First-principles data

ZrO2:Ce (Pca2₁, Ce on 6.25% of cation sites), σ = 0, single SQS configuration, Zr30Ce2O64 by hybrid DFT (HSE06) => orientationally averaged static dielectric constant, clamped cell 26.1, static relative permittivity εr along the long axis a at constant strain 21.8, κ along b (static, fixed strain) 27.8, κ along the polar axis c (static, fixed strain) 28.6
tetragonal (P42/nmc) Hf0.5Zr0.5O2 with Lu on 6.25% of the cation sites and Ta on 6.25% of the cation sites, stress-free, one quasi-random Hf14Zr14Lu2Ta2O64 cell by r2SCAN+rVV10 (remark: this method missed its lab check; linear only in small fields) => orientationally averaged static dielectric constant, clamped cell 60.0, lowest principal static κ at fixed strain 19.6, intermediate principal static dielectric constant (strain-clamped) 68.8, largest principal static relative permittivity ε^S 91.7
Fe-doped monoclinic HfO2 (P21/c) with Fe on 6.25% of cation sites and charge-compensating vacancies on 1.56% of O sites, σ = 0, single SQS configuration, Hf30Fe2O63 by DFT (LDA) => orientationally averaged static dielectric constant, clamped cell 18.1, lowest principal static κ at fixed strain 15.2, intermediate principal static dielectric constant (strain-clamped) 18.7, largest principal static relative permittivity ε^S 20.3
HfO2 with the monoclinic P21/c structure and 6.25% cationic substitution by Ti, 0% biaxial strain relative to the polar phase's (111) plane, lowest-energy orientation for this phase, one Hf30Ti2O64 SQS cell by DFT (r2SCAN) (remark: not checked against measurements; the monoclinic phase is strongly distorted) => orientationally averaged static dielectric constant, clamped cell 26.6, εr,⊥ (static, clamped), long axis ~55° and twofold axis ~55° to the film's normal, normal within its acute angle 21.4, tr(ε∞)/3 4.63, lowest principal static κ at fixed strain 16.3, intermediate principal static dielectric constant (strain-clamped) 24.8, largest principal static relative permittivity ε^S 38.7
monoclinic (P21/c) HfO2 with Si on 18.8% of the cation sites, stress-free, one quasi-random Hf26Si6O64 cell by r2SCAN+rVV10 (remark: the monoclinic phase is strongly distorted) => orientationally averaged static dielectric constant, clamped cell 19.0, lowest principal static κ at fixed strain 15.7, intermediate principal static dielectric constant (strain-clamped) 19.3, largest principal static relative permittivity ε^S 21.8
polar orthorhombic (Pca21) Hf0.5Zr0.5O2 with Y on 6.25% of the cation sites and compensating vacancies on 1.56% of the O sites, (001) film at -3% biaxial strain, one quasi-random Hf15Zr15Y2O63 cell by DFT (LDA) (remark: not checked against measurements) => orientationally averaged static dielectric constant, clamped cell 21.8, static dielectric constant perpendicular to the film plane at constant strain 24.9, tr(ε∞)/3 5.27, static relative permittivity εr along the long axis a at constant strain 18.3, κ along b (static, fixed strain) 22.1, κ along the polar axis c (static, fixed strain) 24.9
Zn-doped polar orthorhombic ZrO2 (Pca2₁) with Zn on 3.12% of cation sites and charge-compensating vacancies on 1.56% of O sites, (001) film, -2% epitaxial strain, one Zr31ZnO63 SQS supercell by r2SCAN+rVV10 (remark: not checked against measurements) => orientationally averaged static dielectric constant, clamped cell 24.6, static dielectric constant perpendicular to the film plane at constant strain 29.5, tr(ε∞)/3 5.02, static relative permittivity εr along the long axis a at constant strain 20.1, κ along b (static, fixed strain) 24.1, κ along the polar axis c (static, fixed strain) 29.5
Ba-doped monoclinic HfO2 (P21/c) with Ba on 6.25% of cation sites and charge-compensating vacancies on 3.12% of O sites, +2% biaxial strain relative to the polar phase's (001) plane, lowest-energy orientation for this phase, one Hf30Ba2O62 SQS cell by DFT-PBEsol (remark: not checked against measurements) => orientationally averaged static dielectric constant, clamped cell 19.4, static out-of-plane κ at fixed strain, long and twofold axes in the film plane 22.3, tr(ε∞)/3 4.88, lowest principal static κ at fixed strain 16.5, intermediate principal static dielectric constant (strain-clamped) 19.2, largest principal static relative permittivity ε^S 22.5
In-doped polar orthorhombic ZrO2 (Pca2₁) with In on 6.25% of cation sites and charge-compensating vacancies on 1.56% of O sites, σ = 0, single SQS configuration, Zr30In2O63 by hybrid DFT (HSE06) => orientationally averaged static dielectric constant, clamped cell 24.5, static relative permittivity εr along the long axis a at constant strain 20.6, κ along b (static, fixed strain) 25.8, κ along the polar axis c (static, fixed strain) 27.1
tetragonal (P42/nmc) Hf0.5Zr0.5O2 with La on 12.5% of the cation sites, Ge on 6.25% of the cation sites and compensating vacancies on 3.12% of the O sites, stress-free, one quasi-random Hf13Zr13La4Ge2O62 cell by DFT (LDA) (remark: the same calculation in r2SCAN+rVV10 missed its lab check; the tetragonal cell is distorted, and is tetragonal only on average; linear only in small fields) => orientationally averaged static dielectric constant, clamped cell 38.6, lowest principal static κ at fixed strain 26.0, intermediate principal static dielectric constant (strain-clamped) 28.0, largest principal static relative permittivity ε^S 61.9
perovskite SrTiO3 supercell of 4 formula units with 2 Ti replaced by In and 1 O removed, single-domain Cm phase, lowest-energy configuration sampled, clamped at its stress-free lattice, 0 K, pseudocubic axes ordered a ≤ b ≤ c by r2SCAN+rVV10 with PBEsol's Born charges and ε∞ (remark: this method missed its lab check; omits the quantum motion that keeps real SrTiO3 non-polar) => orientationally averaged static dielectric constant 21.6, static dielectric constant along a 26.1, static permittivity in the b direction 23.0, static k value in the c direction 15.8
La-doped monoclinic Hf0.75Zr0.25O2 (P21/c) with La on 6.25% of cation sites and charge-compensating vacancies on 1.56% of O sites, σ = 0, single SQS configuration, Hf23Zr7La2O63 by hybrid DFT (HSE06) => orientationally averaged static dielectric constant, clamped cell 18.4, lowest principal static κ at fixed strain 15.7, intermediate principal static dielectric constant (strain-clamped) 19.1, largest principal static relative permittivity ε^S 20.4
Ni-doped tetragonal (P42/nmc) HfO2 with Ni on 6.25% of cation sites and compensating vacancies on 3.12% of O sites, σ = 0, single SQS configuration, Hf30Ni2O62 by DFT (r2SCAN) (remark: the same calculation in r2SCAN+rVV10 missed its lab check; the tetragonal cell is distorted, and is tetragonal only on average; functionals disagree widely) => orientationally averaged static dielectric constant, clamped cell 46.3, lowest principal static κ at fixed strain 18.9, intermediate principal static dielectric constant (strain-clamped) 31.6, largest principal static relative permittivity ε^S 88.5
polar orthorhombic (Pca21) HfO2 with Ti on 12.5% of the cation sites, (111) film at -2% biaxial strain, one quasi-random Hf28Ti4O64 cell by DFT (r2SCAN) (remark: not checked against measurements) => orientationally averaged static dielectric constant, clamped cell 23.9, static dielectric constant perpendicular to the film plane at constant strain 25.9, tr(ε∞)/3 5.00, static relative permittivity εr along the long axis a at constant strain 21.2, κ along b (static, fixed strain) 25.7, κ along the polar axis c (static, fixed strain) 24.8
monoclinic (P21/c) Hf0.5Zr0.5O2 with Ga on 6.25% of the cation sites and Ta on 6.25% of the cation sites, stress-free, one quasi-random Hf14Zr14Ga2Ta2O64 cell by DFT (r2SCAN) => orientationally averaged static dielectric constant, clamped cell 19.5, lowest principal static κ at fixed strain 16.2, intermediate principal static dielectric constant (strain-clamped) 20.4, largest principal static relative permittivity ε^S 22.0
rutile-structured TiO2 with 2 erbium substituted for titanium and 1 missing oxygen atom per 12 formula units, lowest arrangement found, stress-free, space group Pm, the ideal rutile cell's axes a ≤ b, single domain at 0 K and fixed strain by DFT-PBEsol (remark: the same calculation in r2SCAN+rVV10 missed its lab check; the rutile cell can't hold a distortion that may lower it; a very soft mode makes the permittivity uncertain along one axis; functionals disagree on whether it's polar; the cell is polar, so this may be a frozen ferroelectric's response; its symmetry isn't settled; undoped rutile TiO2 comes out much too soft) => orientationally averaged static dielectric constant 68.2, static dielectric constant along a 77.3, static permittivity in the b direction 77.3, static k value in the c direction 50.0
rutile phase of TiO2, (110) film at +1% biaxial strain, space group Imma, the ideal rutile cell's axes a ≤ b, single domain at 0 K and fixed strain by r2SCAN+rVV10 with PBEsol's Born charges and ε∞ (remark: this method missed its lab check; its symmetry isn't settled; undoped rutile TiO2 comes out much too soft) => orientationally averaged static dielectric constant 344, out-of-plane static κ 177, static dielectric constant along a 195, static permittivity in the b direction 195, static k value in the c direction 640
polar orthorhombic (Pca21) HfO2 with N on 1.56% of the anion sites and F on 1.56% of the anion sites, supercell of Hf32O62NF, σij = 0 for all components by r2SCAN+rVV10 => orientationally averaged static dielectric constant, clamped cell 20.8, static relative permittivity εr along the long axis a at constant strain 18.7, κ along b (static, fixed strain) 22.3, κ along the polar axis c (static, fixed strain) 21.4
Sr-substituted anatase TiO2 with 2 Sr on the Ti sublattice and 2 vacancies on the O sublattice per 8 f.u., most stable configuration found, cell and ions fully relaxed, P-1 symmetry, ideal anatase axes (a ≤ b), single-domain response at fixed strain, T = 0 K by DFT-PBEsol (remark: the same calculation in r2SCAN+rVV10 missed its lab check; the anatase cell is probably only metastable; the anatase cell is partly reconstructed) => orientationally averaged static dielectric constant 14.6, static dielectric constant along a 15.1, static permittivity in the b direction 11.9, static k value in the c direction 16.8
Sc-doped monoclinic HfO2 (P21/c) with Sc on 18.8% of cation sites and charge-compensating vacancies on 4.69% of O sites, σ = 0, single SQS configuration, Hf26Sc6O61 by DFT-PBEsol => orientationally averaged static dielectric constant, clamped cell 17.4, lowest principal static κ at fixed strain 15.0, intermediate principal static dielectric constant (strain-clamped) 17.9, largest principal static relative permittivity ε^S 19.3
(Sr, Ta) co-doped monoclinic ZrO2 (P21/c) with 3.12% Sr and 6.25% Ta on the cation sites, σ = 0, single SQS configuration, Zr29Ta2SrO64 by r2SCAN+rVV10 => orientationally averaged static dielectric constant, clamped cell 20.5, lowest principal static κ at fixed strain 16.4, intermediate principal static dielectric constant (strain-clamped) 21.7, largest principal static relative permittivity ε^S 23.4
Hf0.5Zr0.5O2, polar orthorhombic phase (Pca21), (101) film, 0% epitaxial strain, one Hf16Zr16O64 SQS supercell by DFT (r2SCAN) (remark: not checked against measurements) => orientationally averaged static dielectric constant, clamped cell 23.6, static dielectric constant perpendicular to the film plane at constant strain 22.6, tr(ε∞)/3 4.88, static relative permittivity εr along the long axis a at constant strain 20.5, κ along b (static, fixed strain) 25.8, κ along the polar axis c (static, fixed strain) 24.5
La-doped polar orthorhombic ZrO2 (Pca2₁) with La on 12.5% of cation sites and charge-compensating vacancies on 3.12% of O sites, (001) film, +2% epitaxial strain, one Zr28La4O62 SQS supercell by DFT (r2SCAN) (remark: not checked against measurements; the polar phase is strongly distorted) => orientationally averaged static dielectric constant, clamped cell 36.7, static dielectric constant perpendicular to the film plane at constant strain 46.3, tr(ε∞)/3 4.88, static relative permittivity εr along the long axis a at constant strain 25.0, κ along b (static, fixed strain) 38.7, κ along the polar axis c (static, fixed strain) 46.3
t-phase ZrO2 (space group P42/nmc) with 6.25 cation% Ge, +1% biaxial strain relative to the polar phase's (001) plane, lowest-energy orientation for this phase, one Zr30Ge2O64 SQS cell by r2SCAN+rVV10 (remark: this method missed its lab check; the tetragonal cell is distorted, and is tetragonal only on average) => orientationally averaged static dielectric constant, clamped cell 34.0, out-of-plane static dielectric constant (constant strain, c axis in plane) 40.4, lowest principal static κ at fixed strain 18.7, intermediate principal static dielectric constant (strain-clamped) 36.6, largest principal static relative permittivity ε^S 46.6
B-doped monoclinic Hf0.5Zr0.5O2 (P21/c) with B on 6.25% of cation sites and charge-compensating vacancies on 1.56% of O sites, σ = 0, single SQS configuration, Hf15Zr15B2O63 by DFT (LDA) => orientationally averaged static dielectric constant, clamped cell 17.5, lowest principal static κ at fixed strain 15.0, intermediate principal static dielectric constant (strain-clamped) 18.1, largest principal static relative permittivity ε^S 19.3
Pca2_1 ZrO2:La with 6.25% La on the cation sublattice and 1.56% compensating plus 1.56% uncompensated V_O on the O sublattice, σ = 0, single SQS configuration, Zr30La2O62 by r2SCAN+rVV10 (remark: not checked against measurements; the gap is narrow, which makes responses unsure) => orientationally averaged static dielectric constant, clamped cell 26.8, tr(ε∞)/3 5.56, static relative permittivity εr along the long axis a at constant strain 22.4, κ along b (static, fixed strain) 28.0, κ along the polar axis c (static, fixed strain) 30.1
Pca2_1 ZrO2:Si with 6.25% Si on the cation sublattice and 3.12% uncompensated O vacancies on the O sublattice, σ = 0, single SQS configuration, Zr30Si2O62 by hybrid DFT (HSE06) (remark: not checked against measurements) => orientationally averaged static dielectric constant, clamped cell 25.1, tr(ε∞)/3 4.87, static relative permittivity εr along the long axis a at constant strain 19.9, κ along b (static, fixed strain) 26.7, κ along the polar axis c (static, fixed strain) 28.7
t-phase Hf0.5Zr0.5O2 (space group P42/nmc) with 12.5 cation% Ti, σ = 0, single SQS configuration, Hf14Zr14Ti4O64 by r2SCAN+rVV10 (remark: this method missed its lab check; the tetragonal cell is distorted, and is tetragonal only on average) => orientationally averaged static dielectric constant, clamped cell 62.0, lowest principal static κ at fixed strain 19.2, intermediate principal static dielectric constant (strain-clamped) 53.0, largest principal static relative permittivity ε^S 114.0
rutile TiO2 codoped with 1 Al_Ti and 1 Ta_Ti per 8 f.u., lowest-energy configuration found, (110) film under +2% biaxial strain, space group P1, ideal rutile axes with a ≤ b, single domain, constant strain, 0 K by DFT (LDA) (remark: the same calculation in r2SCAN+rVV10 missed its lab check; for one orientation of the dopants; the cell is polar, so this may be a frozen ferroelectric's response; undoped rutile TiO2 comes out much too soft) => orientationally averaged static dielectric constant 220, out-of-plane static κ 206, static dielectric constant along a 184, static permittivity in the b direction 255, static k value in the c direction 220
rutile TiO2 with 1 Ti replaced by Mg and 2 O by F in a supercell of 8 formula units, lowest arrangement found, stress-free, space group C2/m, the ideal rutile cell's axes a ≤ b, single domain at 0 K and fixed strain by r2SCAN+rVV10 with PBEsol's Born charges and ε∞ (remark: this method missed its lab check; functionals disagree over twofold along one direction; undoped rutile TiO2 comes out much too soft) => orientationally averaged static dielectric constant 112, static dielectric constant along a 122, static permittivity in the b direction 122, static k value in the c direction 92.8
polar orthorhombic (Pca21) HfO2 with Ba on 3.12% of the cation sites and compensating vacancies on 1.56% of the O sites, (001) film at 0% biaxial strain, one quasi-random Hf31BaO63 cell by DFT (LDA) (remark: not checked against measurements) => orientationally averaged static dielectric constant, clamped cell 21.4, static dielectric constant perpendicular to the film plane at constant strain 21.9, tr(ε∞)/3 5.14, static relative permittivity εr along the long axis a at constant strain 19.4, κ along b (static, fixed strain) 22.9, κ along the polar axis c (static, fixed strain) 21.9
Lu-doped monoclinic ZrO2 (P21/c) with Lu on 6.25% of cation sites and charge-compensating vacancies on 1.56% of O sites, -2% biaxial strain relative to the polar phase's (001) plane, lowest-energy orientation for this phase, one Zr30Lu2O63 SQS cell by DFT-PBEsol (remark: not checked against measurements) => orientationally averaged static dielectric constant, clamped cell 19.2, ε⊥ at constant strain (long axis ∥ film normal, twofold axis in the film plane) 16.4, tr(ε∞)/3 5.26, lowest principal static κ at fixed strain 16.2, intermediate principal static dielectric constant (strain-clamped) 20.1, largest principal static relative permittivity ε^S 21.2